When the reaction Si-O + HF → Si-F + H-O of one molecule with one Si-O bond in MgSiO₃ glass (for cleavage of an individual 1.59 Å Si–O bond chosen for a low-lying transition state, target Si bearing 4 O, departing O shared by 1 Si and 2 Mg at 90° and 135° to that bond) is calculated with r²SCAN on r²SCAN+rVV10 geometries (remark: barely checked against measurements; a learned potential made the glass; other bonds change too; probably about 0.2 eV too low, to judge by coupled cluster on molecules; the search is unsure in glasses with a metal; the highest of 2 saddles; the attacked bond doesn't fully break; counted from a lower form of the glass), the transition state energy ETS (referenced to the free gas and pristine glass) is -0.15 eV.

We ran HSE06 on r²SCAN geometries on a Zn atom (bonded to 4 O; to 5 O without the defect; 2.75 Å from the defect) at an O vacancy holding one H (charge +1; as H on metal; the missing O was bonded to 2 In, 1 Ga and 1 Zn; nearest metals Ga at 2.0 Å, In at 2.0 Å, In at 2.5 Å, Zn at 2.8 Å and Zn at 3.5 Å) in amorphous InGaZnO4 of low density (4.75 g/cm³) (remark: such values missed their lab check; a learned potential made the glass) and found that its QCC C_Q for Zn-67 is -46.8 MHz.

When one B atom in place of C at a (4,4) stacking fault (quadruple Shockley type) on the (0001) plane of SiC (space group P6₃mc) (4H polytype, Zhdanov symbol read towards the Si-terminated face, charge state q = -1) is calculated with HSE06 on r²SCAN geometries (VASP) (remark: not checked against measurements; uncertain by about 0.01 eV from the potential step across the fault), the energy change on moving the guest from a bulk cubic site on its lower-energy side of the polar fault to the site nearest the fault plane (negative if bound) is 0.199 eV and the energy change on moving the guest from a bulk cubic site on its lower-energy side of the polar fault to the lowest-energy site near the fault (negative if bound) is 0.131 eV.

We ran ωB97M-V/SMD//B3LYP-D4 with no outer waters on the aqueous equilibrium [Y(HO2)2(H2O)5]⁺ + HO2⁻ ⇌ [Y(HO2)3(H2O)3] + 2 H2O (ligand, in any protonation state: peroxide) (remark: this method missed its lab check; the method's mean absolute error on like measurements is 8.1 log units) and found that its log10 of the complex formation constant at 25 °C is 12.3 and its standard reaction Gibbs energy at 25 °C is -70.5 kJ mol⁻¹.

We ran ωB97X-D3(BJ) (ωB97X-V for some structures) on the gas-phase reaction between MoOF₄ and CH₃OH yielding the addition product Mo(CH₃O)(OH)F₄ and found that its Δ‡S at 298 K and 1 bar (singlet PES, referenced to separated reactants) is -159.8 J/(mol K) and its zero-point energy correction to the activation enthalpy from separated reactants (singlet pathway) is -5.3 kJ mol⁻¹.

We ran dielectric-dependent range-separated hybrid r²SCAN on substrate-free 1L-TiS₃ with one adsorbed S atom and found that its equilibrium charge state at midgap is 0.00 e, its most positive stable charge state is 1 e and its lowest accessible stable charge state q is 0.00 e.

When a vacancy of O next to interstitial H in HfZrO4 (space group Pc) (an ordered alloy, in its lowest form at each charge) is calculated with r²SCAN (remark: its two charges lie on unlike sites or axes; not checked against measurements), the (−/2−) defect level above the top of the valence band is 4.30 eV, the pressure coefficient of the energy separation from the VBM up to the (-1/-2) level is 9 meV/GPa and the shift per unit pressure of the (-1/-2) trap depth measured from the conduction band edge, EC − ET is 4 meV/GPa.

When oxygen vacancy in 2:1:3 amorphous In-Ga-Zn oxide (In:Ga:Zn cation ratio) (independent structural model 2 with 162 atoms) is calculated with HSE06 + transition-state theory with r²SCAN prefactors (remark: a learned potential made the glass; not checked against measurements; corrected for the glass's own relaxation), the log10 D (cm²/s) at 300 °C, EF at the CBM, with trapping in charge state 0 is -8.4.

When the wet-etch reaction in which aqueous F⁻ breaks the Si-Si bond of silicon modeled as a Si(OH)₃-SiH₃ cluster (associative pathway, 4 additional explicit waters, etchant concentration 1 mol/L) is calculated with DLPNO-CCSD(T)/CBS//B3LYP-D4 plus ωB97M-V/SMD solvation (remark: this method missed its lab check; the change with temperature is unreliable), the log10 k (Eyring, per bond, k in s⁻¹, 80 °C, 1 M etchant) is 3.9.

We ran HSE06 ΔSCF on r²SCAN+rVV10 geometries on an N atom (in C9H24HfN3; bonded to 2 C and Hf, and to Zr of the surface; one of 2 alike) of the adsorbed product of the step Hf(NEtMe)4 → Hf(NEtMe)3* + NEtMe* on bare monoclinic ZrO2(-111) (coverage 0.75 per nm²) (remark: not checked against measurements; the product may have lower forms) and found that its N 1s BE shift with respect to N attached to 2 C and one Hf in gas-phase tetrakis(ethylmethylamino)hafnium is 0.19 eV.

We ran harmonic transition-state theory on rev-vdW-DF2 on the formation of Al(CH₃CH(CH₂)CH₃)2* and I* from Al(CH₃CH(CH₂)CH₃)2I* on the Al₃Ta(110) slab terminated by Al atoms (remark: this method missed its lab check on barriers; a lower path, on which other bonds change too, may exist) and found that its 200 °C forward rate constant, log10(k/s⁻¹) is 6.9, its 300 °C forward rate constant, log10(k/s⁻¹) is 7.9, its 400 °C forward rate constant, log10(k/s⁻¹) is 8.7, its log10(k_rev/s⁻¹) at 300 °C, per site at unit coverages is 7.4 and its log10 of the reactive uptake coefficient per gas-surface collision at T = 300 °C is 0.0.

When zinc-blende Al₀.₆₇Sc₀.₃₃N doped with 12.5% Mg on the cation sublattice and compensated by 4.17% vacancies on the N sublattice (zero pressure, one Al₂₆Sc₁₆Mg₆N₄₆ SQS) is calculated with r²SCAN+rVV10 (remark: not checked against measurements), the energy referenced to the wurtzite polymorph is 131.1 meV per formula unit.

When Sn at the Cu(111)/Ta₂N(0001) coincidence interface (trigonal Ta₂N, Ta-terminated) (A = 0.72 nm² per solute, coincidence lattice of 13:9 surface meshes, azimuthal rotation 13.9°, Ta₂N strained by -1.2% and -1.2%) is calculated with RPBE (remark: the same calculation in r2SCAN missed its lab check; an idealized interface, with no sites tried inside the Ta2N; the conductor would break within itself first), the Rice-Wang change in work of separation per solute atom, solute on the Ta₂N fracture surface (negative if embrittling) is -1.20 eV.

We ran transition-state theory on r²SCAN+rVV10 on the reaction Si-H + H2O → Si-OH + H2 of one molecule with one Si-H bond in hydrogenated amorphous silicon, with 10% H (modelled as H12Si108) (at one 1.5 Å bond picked as typical, with the attacked Si bonded to 2 H and 2 Si, and the leaving H to 1 Si) (remark: not checked against measurements; a learned potential made the glass; some cells of the glass have a lower form; no tunnelling or back reaction) and found that its reaction rate per bond at 400 °C in equilibrium with a gas reservoir at 1 bar (log10 of the value in s⁻¹) is -4.2 and its reaction rate per bond at 900 °C in equilibrium with a gas reservoir at 1 bar (log10 of the value in s⁻¹) is 0.0.

We ran optB88-vdW//PBE0-D3(BJ) on the gas-phase reaction ScCp3 → ScCp2 + Cp (remark: not checked against measurements) and found that its heat of reaction, ΔH, at 298 K is 294.7 kJ mol⁻¹.

We ran r²SCAN on α-YC₂ (remark: not checked against measurements) and found that its electron-phonon coupling strength λ is 0.570, its λtr along the a axis is 0.735, its transport electron-phonon coupling constant λtr along c is 0.621 and its ω_log is 24.7 meV.

When the reaction BuSH → SBu* + H* (by S-H scission, opening one of the surface's Si-O bonds; BuSH = butanethiol) on a-SiO₂ surface covered with fluorine at 4.1 atoms/nm² (1.45 nm² periodic slab, gas held at 10 Pa) is calculated with transition-state theory on ωB97M-V//r²SCAN+rVV10 (remark: r2SCAN+rVV10 missed its lab check on sticking probabilities; an unconfirmed saddle; one patch of a glass that a learned potential made; the slab has a lower form; with estimated vibrations), the Arrhenius activation energy of the reaction from the adsorbed state at 250 °C is 1.86 eV, the log10 of the rate constant from the adsorbed state in s⁻¹ at 250 °C is -5.5, the base-10 logarithm of the reverse rate coefficient in s⁻¹ at 250 °C is 0.3 and the log10 of the gross forward rate per site in s⁻¹ at 250 °C, not corrected for the reverse reaction is -12.4.

We ran HSE06-D3(BJ)//r²SCAN+rVV10 on the etch step HF(g) → F (on 1 Hf) + H (on 1 O) (HF splitting its H-F bond, starting over Hf and O) on monoclinic HfO₂(1̄11), hydroxylated (2.3 nm⁻² terminal OH, 2.3 nm⁻² bridging OH, 2.3 nm⁻² H₂O) (1.31 nm² supercell) (remark: not checked against measurements) and found that its adsorption energy of the reactant in the initial state, negative when bound is -0.74 eV, its ΔE_rxn (separated reactants → product) is -1.54 eV and its E_product − E_reactants for the same dissociation (reactants separated, product the lowest in energy found and possibly bonded otherwise than written) is -1.60 eV.

We ran r²SCAN on InGaZnO₄ (space group R3m) with 4% Hf substitution on the Ga sublattice (4.9×10²⁰ cm⁻³) (crystalline, separate Ga and Zn layers, periodic dopants (q = 0), undoped r2SCAN cell, w/o SOC) (remark: not checked against measurements) and found that its band velocity renormalization v/v_undoped at the Fermi surface (corrected for Brillouin-zone folding) is 0.99, its Bloch character of the unfolded band at the Fermi energy is 99 %, its Hf band character at EF is 0.4 % and its projected weight of the undoped band on the atom to be replaced, at the Fermi surface is 0.6 %.

We ran r²SCAN on a Zn atom (bonded to 4 O; 3.10 Å from the defect) at interstitial H (charge -1; as H on metal; nearest metals Zn at 1.6 Å, Zn at 1.8 Å, Zn at 2.3 Å, Zn at 3.1 Å and In at 3.3 Å) in amorphous indium zinc oxide with an atomic In:Zn ratio of 1:2 (remark: not checked against measurements; a learned potential made the glass; usually not the lowest form at this charge; includes a lasting rearrangement of the glass; without the cell's charged background, about 0.2 eV higher per unit of positive charge; with the core hole its sign may differ) and found that its initial-state ΔBE(Zn 1s) vs. the Zn mean in the defect-free film is -0.36 eV and its initial-state Zn 1s core-level binding energy shift relative to the same atom in the defect-free structure is -0.27 eV.

We ran harmonic transition-state theory on r²SCAN+rVV10//rev-vdW-DF2 on the reaction Ni(acac)2* + H* → Ni(acac)* + Hacac* on Ni/Si-terminated NiSi(111) (Hacac: acetylacetone (enol), acac: acetylacetonate) (remark: the same calculation in rev-vdW-DF2 missed its lab check on barriers; only an estimate, as no saddle converged) and found that its log10(k_rev/s⁻¹) at 300 °C, per site at unit coverages is -9.2.

When the point defect Si(Al) in wurtzite AlN (space group P6₃mc) is calculated with r²SCAN with HSE06 band edges (remark: this method missed its lab check), the highest stable charge state is 1 e and the lower end of the stable charge-state range is 0.00 e.

We ran transition-state theory on rev-vdW-DF2//r²SCAN+rVV10 on the etch step (*N)2(*NH)Si(OH) + HCl(g) → (*N)(*NH)SiCl(OH) + *NH (HCl breaking the Si-N back bond (to *N)) on β-Si₃N₄(0001) with surface group densities of 6.0 nm⁻² for OH and 6.0 nm⁻² for NH (cell area 1.50 nm²) (remark: r2SCAN+rVV10 missed its lab check on barriers; the surface is metastable, as it has a lower form) and found that its base-10 logarithm of the reaction rate in s⁻¹ per unoccupied site, starting from the gaseous reactant at 1 Torr and 25 °C is -41.1, its base-10 logarithm of the reaction rate in s⁻¹ per unoccupied site, starting from the gaseous reactant at 1 Torr and 250 °C is -22.5, its base-10 logarithm of the reaction rate in s⁻¹ per unoccupied site, starting from the gaseous reactant at 1 Torr and 600 °C is -12.5, its log10 of the rate constant in s⁻¹ for reaction from the adsorbed state at 25 °C is -36.4, its log10 of the rate constant in s⁻¹ for reaction from the adsorbed state at 250 °C is -15.6 and its log10 of the rate constant in s⁻¹ for reaction from the adsorbed state at 600 °C is -4.5.

When polar Pca2₁ HfO₂ containing Mg on 3.12% of cation sites together with compensating O-site vacancies on 1.56% of O sites (biaxially strained (+2%) (111) film, single Hf₃₁MgO₆₃ SQS, coherent polarization reversal, O-crossing path through Pbcm (cation planes traversed)) is calculated with PBEsol (remark: not checked against measurements), the polarization switching barrier is 166.5 meV per formula unit, the relative energy of the reversed state (initial state = 0, dopants not redistributed) is -1.9 meV per formula unit and the Psp (half the switching charge along c) is 69.9 μC cm⁻².

We ran transition-state theory on CCSD(T)//PBE0-D3(BJ) on the gas-phase reaction TaH(OMe)4 → Ta(OMe)3 + MeOH (remark: not checked against measurements; the saddle lies below the separated products) and found that its decadic logarithm of k∞ in s⁻¹ at a temperature of 200 °C is -11.7, its decadic logarithm of k∞ in s⁻¹ at a temperature of 300 °C is -7.2 and its decadic logarithm of k∞ in s⁻¹ at a temperature of 400 °C is -4.1.

When Al(iPr-amd)Cl adsorbed on Al/Ni-terminated NiAl(110) (iPr-amd: N,N'-diisopropylacetamidinate) is calculated with optB88-vdW//rev-vdW-DF2 (remark: the same calculation in rev-vdW-DF2 missed its lab check), the formation energy w.r.t. Al(s) + CH₄(g) + NH₃(g) + HCl(g) + H₂(g) is 2.44 eV.

When the band of the symmetric C-H stretch of CH3 bonded to Si (one mode per cell) at the reacting site after the step SiH3CH3(g) → SiH2CH3* + H* (at two bonded surface atoms (bare Si and bare Si)) on (110)-oriented silicon with hydrogen surface termination outside the reaction site (1.3 nm² surface cell) is calculated with PBEsol (remark: the product may have lower forms), the average length of the stretching bonds is 1.103 Å.

We ran B2GP-PLYP-D3(BJ)//ωB97X-D3(BJ) on the gas-phase dissociation B(NMe3) → B + NMe3 (remark: not checked against measurements) and found that its bond strength (BDE, 0 K) is 0.91 eV.

We ran r²SCAN on Cu₀.₈₃₃Al₀.₁₆₇ (fcc, random solid solution) and found that its mean QTAIM (Bader) charge of Cu is -0.30 e and its mean QTAIM (Bader) charge of Al is 1.51 e.

We ran HSE06 (partly with r²SCAN force constants) + T-matrix and Boltzmann transport on the point defect Mg(Sn) in rutile SnO₂ (q = -2, without phonon-carrier scattering, orientational average) (remark: the same calculation in r2SCAN missed its lab check on dopants that give free carriers; the defect's scattering is probably a little low) and found that its defect concentration giving ΔκL/κL,0 = −10% at room temperature is 4e+19 per cm³ and its defect concentration giving ΔκL/κL,0 = −50% at room temperature is 5.8e+20 per cm³.

When an extra Mo atom in silicon-rich hydrogenated amorphous silicon nitride (SiN:H) with 13% H (mean over cells' lowest sites) is calculated with r²SCAN (remark: not checked against measurements; the glass is a bond-switching model; charge or spin leaves the guest in some cells; an electronic state is unsure; inside a band), the (4+/3+) defect level above the top of the valence band is -1.47 eV and the (3+/2+) defect level above the top of the valence band is -0.56 eV.

We ran transition-state theory on ωB97M(2)//PBE0-D3(BJ) on the gas-phase reaction Ta(NtBu)(NMe2)3 + H2O → Ta(NtBu)(NMe2)2(OH) + HNMe2 (remark: not checked against measurements; the reactants first form a complex; the barrier from the reactants' complex may be much higher) and found that its log10 of the effective first-order rate constant in s⁻¹ for 100 Pa of coreactant at 200 °C is 2.9, its log10 of the effective first-order rate constant in s⁻¹ for 100 Pa of coreactant at 300 °C is 2.8 and its log10 of the effective first-order rate constant in s⁻¹ for 100 Pa of coreactant at 400 °C is 2.7.